Calculated properties

## tetragonal In2TeSe4 [No. 87]
Kwant, on bands from HSE06 with spin-orbit coupling results
remark: or less, for an indirect gap, without phonons
forward peak current density of the tunnel junction: -6 log₁₀ of A/cm²

## inverse spinel Zn2SnO4 [No. 74]
Kwant, on bands from HSE06 with spin-orbit coupling results
remark: or less
forward peak current density of the tunnel junction: -6 log₁₀ of A/cm²
reverse tunneling current at VR = 0.3 V: -6 log₁₀ of A/cm²

## triclinic GaS2 [No. 2]
Kwant, on bands from HSE06 with spin-orbit coupling results
forward peak current density of the tunnel junction: -5.9 log₁₀ of A/cm²
zero-bias tunnelling resistance-area product R0A: 3.53 log₁₀ of Ω cm²
reverse tunneling current at VR = 0.3 V: -0.3 log₁₀ of A/cm²

## CuZn2InSe4 [I-42m]
Kwant, on bands from HSE06 with spin-orbit coupling results
forward peak current density of the tunnel junction: 4.03 log₁₀ of A/cm²
zero-bias tunnelling resistance-area product R0A: -5.4 log₁₀ of Ω cm²
reverse tunneling current at VR = 0.3 V: 5.4 log₁₀ of A/cm²

## tetragonal MgBeSi2P4 [No. 82]
Kwant, on bands from HSE06 with spin-orbit coupling results
forward peak current density of the tunnel junction: -3.8 log₁₀ of A/cm²
zero-bias tunnelling resistance-area product R0A: 1.8 log₁₀ of Ω cm²
reverse tunneling current at VR = 0.3 V: -0.39 log₁₀ of A/cm²

## tetragonal CuInGeSe4 [No. 82]
Kwant, on bands from HSE06 with spin-orbit coupling results
forward peak current density of the tunnel junction: 2.86 log₁₀ of A/cm²
zero-bias tunnelling resistance-area product R0A: -4.3 log₁₀ of Ω cm²
reverse tunneling current at VR = 0.3 V: 4.5 log₁₀ of A/cm²

## tetragonal BaSe3 [No. 113]
Kwant, on bands from HSE06 with spin-orbit coupling results
remark: for an indirect gap, without phonons
forward peak current density of the tunnel junction: -4.94 log₁₀ of A/cm²
zero-bias tunnelling resistance-area product R0A: 2.4 log₁₀ of Ω cm²

## Zn2PN3 [Cmc21]
Kwant, on bands from HSE06 with spin-orbit coupling results
remark: or less, for an indirect gap, without phonons
forward peak current density of the tunnel junction: -6 log₁₀ of A/cm²
reverse tunneling current at VR = 0.3 V: -6 log₁₀ of A/cm²

## monoclinic In2Te2Se [No. 9]
Kwant, on bands from HSE06 with spin-orbit coupling results
forward peak current density of the tunnel junction: 1.9 log₁₀ of A/cm²
zero-bias tunnelling resistance-area product R0A: -3.5 log₁₀ of Ω cm²
reverse tunneling current at VR = 0.3 V: 3.75 log₁₀ of A/cm²

## hexagonal GaTe [P63/mmc]
Kwant, on bands from HSE06 with spin-orbit coupling results
remark: for an indirect gap, without phonons
forward peak current density of the tunnel junction: -3.6 log₁₀ of A/cm²
zero-bias tunnelling resistance-area product R0A: 2.21 log₁₀ of Ω cm²
reverse tunneling current at VR = 0.3 V: -2.4 log₁₀ of A/cm²

## tetragonal AgInGeSe4 [No. 82]
Kwant, on bands from HSE06 with spin-orbit coupling results
forward peak current density of the tunnel junction: 2.3 log₁₀ of A/cm²
zero-bias tunnelling resistance-area product R0A: -3.8 log₁₀ of Ω cm²
reverse tunneling current at VR = 0.3 V: 4.1 log₁₀ of A/cm²

## MgAgAs-type HfNiSn
Kwant, on bands from HSE06 with spin-orbit coupling results
remark: for an indirect gap, without phonons
forward peak current density of the tunnel junction: -5.2 log₁₀ of A/cm²
zero-bias tunnelling resistance-area product R0A: 3.11 log₁₀ of Ω cm²
reverse tunneling current at VR = 0.3 V: -1.4 log₁₀ of A/cm²